{"formula": "Ir_3/Si(100)-(2×1) with each dimer capped by one OH and one H, all OH groups lying along one side of the row", "case": "lowest form found, including any reaction with the surface", "xc": "rev-vdW-DF2", "remark": "the same calculation in r2SCAN+rVV10 missed its lab check; an atom lies within the surface; it reacts with the surface, and a lower structure may well be missing", "energy per atom to break the cluster up completely into isolated adatoms on the surface [eV]": 0.83, "energy per atom relative to the bulk metal [eV]": 0.71, "cohesive energy per atom of the adsorbed cluster, including its bonding to the surface, vs. free atoms (positive = bound) [eV]": 7.00}